{"compound": "low-density a-InGaZnO4 (ρ = 4.75 g/cm³)", "system": "O atom (bonded to 2 In and 1 Ga; 3.83 Å from the defect) at interstitial H (charge -1; as a hydroxyl; nearest metals Zn at 2.4 Å, In at 2.7 Å, Ga at 3.0 Å, Zn at 3.4 Å and Zn at 4.0 Å)", "method": "DFT-r2SCAN", "remark": "not checked against measurements; a learned potential made the glass; metals trap two of the electrons, and in HSE06 such forms are almost never as stable as charge +1; includes a lasting rearrangement of the glass; without the cell's charged background, about 0.2 eV higher per unit of positive charge; with the core hole its sign may differ", "initial-state O 1s binding energy relative to the average for oxygen in the defect-free film [eV]": 0.45, "initial-state O 1s core-level binding energy shift relative to the same atom in the defect-free structure [eV]": 0.01}